| Compound | Symmetry | System | Theory | Remark | Result |
|---|---|---|---|---|---|
| Ti4O5 | I4/m | +2% biaxial strain in the (100) plane | HSE06 | - | density of states within about 0.2 eV of the Fermi level 0.311 states/eV per atom; energy relative to the unstrained cell 7.933 meV/atom; mean in-plane stress, positive in tension 8.682 GPa |
| Cr2B | I4/mcm | - | HSE06 | - | density of states within about 0.2 eV of the Fermi level 0.376 states/eV per atom |
| PbRbTe2 | I4/mcm | - | HSE06 | - | density of states within about 0.2 eV of the Fermi level 0.298 states/eV per atom |
| Fe4Ti3 | I4/mmm | - | GAM | doubtful | density of states within about 0.2 eV of the Fermi level 1.032 states/eV per atom; spin polarisation near the Fermi level -41.42 %; largest spin moment on one atom 2.366 μB |